Computed values

crystal & space group & case & theory & remark & result \\
\hline
the reaction Ta((CH3)3CN)(N(CH3)2)3(g) + 2/3 Si3H8(g) → TaSi2(s) + CH3C(CH2)CH3(g) + 2 CH3NCH2(g) + 2 HCN(g) + 37/6 H2(g) & - & - & optB88-vdW//rev-vdW-DF2 & this method missed its lab check, putting depositions too far uphill & electronic reaction energy 6.68 eV; reaction free energy with each gas at 1 bar (200 °C) -0.55 eV; reaction free energy with each gas at 1 bar (300 °C) -1.81 eV; reaction free energy with each gas at 1 bar (400 °C) -3.08 eV \\
amorphous 1:4:1 indium-gallium-zinc oxide & - & Ga atom (bonded to 4 O; to 5 O without the defect; 3.82 Å from the defect) at an O vacancy (charge +2; the missing O was bonded to 3 Ga; nearest metals Ga at 1.8 Å, Ga at 2.1 Å, Ga at 2.3 Å, In at 2.8 Å and Ga at 3.3 Å) & HSE06 on r²SCAN geometries & such values missed their lab check; a learned potential made the glass; includes a lasting rearrangement of the glass & quadrupole coupling C_Q of ⁷¹Ga -14.6 MHz \\
CNC* on Ni(111) & - & - & rev-vdW-DF2 & this method missed its lab check & formation energy (against CH4(g), NH3(g) and H2(g)) 4.50 eV \\
otherwise hydrogen-covered 4H-SiC(11$\bar{2}$0) & - & reaction H(g) + Cl* → HCl(g) (abstraction by a radical) at a surface Si atom, a neighbouring C bears H, 1.07 nm² cell & transition-state theory on ωB97M-V//r²SCAN+rVV10 & r2SCAN+rVV10 missed its lab check on barriers & log10 of the rate of crossing the barrier in s⁻¹ (from the gas at 1 Torr, per free site, 1100 °C) 2.5; log10 of the rate of crossing the barrier in s⁻¹ (from the gas at 1 Torr, per free site, 1350 °C) 3.0; log10 of the rate of crossing the barrier in s⁻¹ (from the gas at 1 Torr, per free site, 1600 °C) 3.3 \\
Rh on Pt's site in free-standing monolayer 1T-PtS2 & - & - & r²SCAN+rVV10 & - & most stable charge with Fermi level in mid gap -1 e \\
amorphous Ga2O3 & - & O atom (bonded to 3 Ga; 2.58 Å from the defect) at interstitial H (charge -1; as H on metal; nearest metals Ga at 1.7 Å, Ga at 1.8 Å, Ga at 2.6 Å, Ga at 3.2 Å and Ga at 3.4 Å) & DFT (r2SCAN) & such values missed their lab check; a learned potential made the glass; usually not the lowest form at this charge & quadrupole coupling C_Q of ¹⁷O 5.64 MHz; field-gradient asymmetry η 0.19 \\
the gas-phase dissociative electron attachment e⁻ + TiF → Ti⁻ + F & - & - & ωB97M-V//ωB97X-D3(BJ) & not checked against measurements & thermochemical threshold energy at 0 K 5.68 eV \\
otherwise chlorine-terminated Ge(001) 2x1 surface & - & reaction Si2H6(g) → SiH3* + SiH3* (dissociative adsorption) at the two atoms of one dimer (bare Ge and bare Ge), 2.56 nm² cell & r²SCAN+rVV10 & the saddle may be that of another motion & zero-point correction to the activation barrier (from the adsorbed state) -0.01 eV; zero-point correction to the transition-state energy (relative to the separated reactants) 0.03 eV \\
gaseous tetrakis(dimethylamido)hafnium (Hf(NMe2)4) & - & Hf atom (bonded to 4 N), isolated molecule & RPBE ΔSCF on r²SCAN+rVV10 geometries & its lab check passed, but lacked some of these elements; less sure for a transition metal in a compound & core-level Hf 4f7/2 binding-energy shift (relative to Hf bonded to 4 Cl in gaseous HfCl4) -3.91 eV \\
the aqueous reaction Si(OH)3(N(CH3)2) + H3PO4 → CH3(NHCH3) + Si(OH)3(OP(O)(OH)2) & - & undissociated molecules at 1 mol/L in pure water, no explicit solvent & PBE0-D3(BJ)/SMD//B3LYP-D4 & checked against only a few measurements & Gibbs energy of reaction at 25 °C -53.9 kJ/mol \\
clean GaAs(111)B-2×2 & - & neutral In atom on Ga's site, 1.66 nm² cell & ωB97M-V//r²SCAN+rVV10 & r2SCAN+rVV10 missed its lab check & segregation energy from the sixth atomic layer to the second atomic layer (negative if favourable) -0.19 eV; segregation energy from the sixth atomic layer to the fourth atomic layer (negative if favourable) -0.08 eV \\
*C$_{2}$H$_{5}$ → *CH$_{3}$CH + *H on the Al/Sc-terminated Al$_{3}$Sc(111) facet & - & - & r²SCAN+rVV10//rev-vdW-DF2 & the same calculation in rev-vdW-DF2 missed its lab check & activation barrier from the adsorbed reactant 0.94 eV \\
low-density amorphous InGaZnO$_{4}$ (5.24 g/cm³) & - & O atom (bonded to 1 In and 2 Zn at 1.80 to 2.12 Å), defect-free, quenched sample 6 & LAK on r²SCAN geometries & such values missed their lab check; a learned potential made the glass; the sign means little, as η is near 1 & quadrupole coupling C_Q of ¹⁷O -2.39 MHz \\
the gas-phase dissociative ionization e⁻ + AsH2(SiMe3) → AsH(SiMe3) + H⁺ + 2 e⁻ & - & - & ωB97M-V//ωB97X-D3(BJ) & not checked against measurements & thermochemical threshold energy at 0 K 16.55 eV \\
Ru(CH$_{2}$CHCHCH$_{2}$)(CO)$_{3}$(g) + 4/3 HCHO(g) → Ru(s) + 2 C$_{2}$H$_{2}$(g) + 13/3 CO(g) + 7/3 H$_{2}$(g) & - & - & ωB97M(2) with measured sublimation enthalpies & the same calculation in ωB97M-V missed its lab check & reaction enthalpy at 298 K 5.92 eV \\
ferroelectric lithium niobate & R3c & germanium atom occupying a lithium lattice site (Ge$_{Li}$) & hybrid DFT (HSE06) & the host's gap is unsure & transition level above valence band (+3/+1) 4.12 eV; transition level below conduction band (+3/+1) 1.11 eV \\